First-principles data

| Crystal | Symmetry | System | Functional | Remark | Result |
|---|---|---|---|---|---|
| sapphire (Al₂O₃) | - | defect pair of Mg replacing Al and Hf replacing Al, charge -1, spin 1/2, about C3 symmetry, nucleus: Al with 6 O at 1.86 to 1.99 Å, 3.73 Å from the atom with the most spin | DD-PBE0 on HSE06 geometries | - | quadrupole coupling constant CQ(²⁷Al) 2.76 MHz; spin-up minus spin-down electron count in the atom's Voronoi cell 0.012 electrons |
| InGaZnO₄ in the amorphous state | - | reaction In-O + H2S → In-SH + H-O of one molecule with one In-O bond, single representative site, r(In–O) = 2.19 Å, 6 O on the attacked In, 4 In on the leaving O, angles to the bond 108°/112°/139° | r2SCAN+rVV10 | this method missed its lab check on reaction energies; a learned potential made the glass; other bonds change too; the search is unsure in glasses with a metal; the attacked bond doesn't fully break | energy of the product minus that of the free molecule plus the empty glass 2.11 eV |
| β-Si₃N₄(0001) covered with NH₂ (6.0 nm⁻²) and NH (6.0 nm⁻²) | - | band of the rock of CH2 bonded to two C (the higher in wavenumber of 2 such; one mode per cell) at the reacting site after the step Ru(chd)(CO)3 → Ru(chd)(CO)2* + CO (chd = 1,3-cyclohexadiene), supercell cross-section 1.5 nm² | r2SCAN+rVV10 | such values missed their lab check in r2SCAN+rVV10; the product may have lower forms | harm. freq. 1044 cm^-1 |
| pristine monoclinic ZrO₂(1̄11) | - | surface Zr atom (bonded to 6 O, and to Si of the adsorbate; 1.1 Å below the adsorbate-free surface's top heavy atom) beside the adsorbed product of the step SiCl3* → SiCl2* + Cl* (earlier: Si2Cl6 dissociates at its bond to SiCl3; SiCl3 = trichlorosilyl), adsorbate coverage of 0.75 per nm² | HSE06 ΔSCF on r2SCAN+rVV10 geometries | its lab check passed, but had no case like this; the product may have lower forms; less sure for a transition metal in a compound | Zr 3d5/2 relative binding energy (substrate line set to zero) -0.49 eV |
| clean Si(100)-p(2×2) with buckled dimers | - | band of the Hf-N stretch of N bonded to two C and Hf (mixed with the rock of CH3 bonded to C; 2 modes per cell) at the reacting site after the step Hf(NEtMe)4 → Hf(NEtMe)3* + NEtMe*, supercell cross-section 1.2 nm² | PBEsol | the product may have lower forms | mean harmonic wavenumber weighted by IR intensity 565 cm^-1 |
| amorphous Ti54Al36C10 | - | melt-quenched | r2SCAN on PBEsol geometries | some light atoms bonded to each other; a learned potential made the glass | DOS at EF 0.75 states/(eV atom) |
| elementary step NH₂N* + * → NHN* + H* on Ir(100) | - | - | rev-vdW-DF2 | - | dTS(N-H), breaking bond 1.43 Å; magnitude of the TS imaginary frequency with the slab atoms held fixed 1099 cm^-1; net Bader charge of the adsorbate at the transition state -0.31 e; ZPE(TS) − ZPE(reactant state) -0.19 eV |
| Sr-Mo co-doped Pbcn HfO₂ (3.12 cat.% Sr, 3.12 cat.% Mo) | - | no applied stress, one SQS realization with cell contents Hf₃₀SrMoO₆₄ | r2SCAN+rVV10 | - | mean net Bader charge of Sr 1.61 e; mean net Bader charge of Hf 2.73 e; mean net Bader charge of Mo 2.90 e; mean net Bader charge of O -1.35 e |
| wurtzite ZnO | - | defect pair of Ga replacing Zn and Ag replacing Zn, charge state +1, total spin 1/2, approximate point group C1 | DD-PBE0 on HSE06 geometries | - | N↑ − N↓ summed over all Ag atoms 0.44 electrons; N↑ − N↓ summed over all Ga atoms 0.00 electrons; N↑ − N↓ summed over all O atoms 0.55 electrons; N↑ − N↓ summed over all Zn atoms 0.02 electrons |
| CH₃O* → HCHO* + H* on the Al-terminated NiAl(100) surface | - | - | rev-vdW-DF2 | - | dTS(C-H), breaking bond 1.67 Å; magnitude of the TS imaginary frequency with the slab atoms held fixed 1054 cm^-1; net Bader charge of the adsorbate at the transition state -1.51 e; ZPE(TS) − ZPE(reactant state) -0.20 eV |
| V_O + S near the interface of a-HfO₂ on a-SiO₂ | - | z = 0.3 Å into amorphous HfO₂, with z = 0 at interface 1 | HSE06 | one site in one model | integrated spin density in charge state +2 0.00 μB; nearest-neighbour distance of the S atom (S–O), q = +2 1.605 Å; IAO charge of the S atom, charge state +2 0.29 e |
| Si₄O₅N₂ in the amorphous state | - | reaction Si-O + H2 → Si-H + H-O of one molecule with one Si-O bond, representative scissile bond of 1.63 Å, attacked Si center bearing 2 O and 2 N, departing O 2-fold coordinated by Si with a bond angle of 152° | PBE0-D3(BJ) on r2SCAN+rVV10 geometries | not checked against measurements; a learned potential made the glass | relative energy ΔE of the reactant complex (free gas + empty glass = 0) -0.17 eV |
| amorphous SiO₂ with a surface OH density of 4.1 nm⁻² | - | band of the bend of OH bonded to Si (mixed with the Si-O stretch of OH bonded to Si; motion of the slab's own bonds; the highest in wavenumber of 3 such; 2 modes per cell) at the reacting site before the step O-H* + O-Si(nPr)Cl2* → (O)2Si(nPr)Cl* + HCl (earlier: Si(nPr)Cl3 binds at O-H and loses Cl as HCl), supercell cross-section 1.5 nm² | PBEsol | not checked against measurements; one small patch, and a learned potential made the glass; rough, from few k-points | total in-plane IR intensity per cell (both components added) 180 km/mol |
| H out-diffusion at the Al-terminated γ-TiAl(110) surface | - | indices of the four-atom cell, the most weakly bound atom of an adsorbed layer of 10.2 H atoms/nm² (7 per cell), with the others left on the surface, from its most stable site 2.15 to 5 Å deep to that up to 2.15 Å deep | rev-vdW-DF2 | not checked against measurements | overall electronic energy barrier (w/o ZPVE) 0.54 eV; ZPE correction to Ea 0.05 eV; rate prefactor ν at 300 °C 5.4e+12 s⁻¹ |
| Si₀.₅Ge₀.₅(100) with Si–OH and Ge–H on every dimer, alternating sides along the dimer row | - | C atom (in C5H2F6O2; bonded to O and 2 C, and to Ge of the surface) of reacted hexafluoroacetylacetone (enol) (inserted into a surface Ge-Si bond), adsorbate coverage of 0.82 per nm² | r2SCAN+rVV10 | one random arrangement of the alloy; other products may be lower | bond length d(C-O) 1.42 Å; min. C-C bond distance 1.50 Å; longest C–C bond length 1.53 Å; C(adsorbate)-Ge(surface) bond distance 2.06 Å; height above the topmost non-hydrogen atom of the adsorbate-free surface 0.2 Å |
| rhombohedral LaAlO₃ | R3̄c, No. 167 | Cr replacing Al, net spin moment: 2 μB for charge +1, 3 μB for charge 0 | r²SCAN | the carrier changes its orbital on the way; from an extrapolated curve; such barriers missed their lab check, and real ones can be far lower | ΔEb for hole capture, q = 0 (classical, from potential energy curves along the configuration coordinate) 0.01 eV |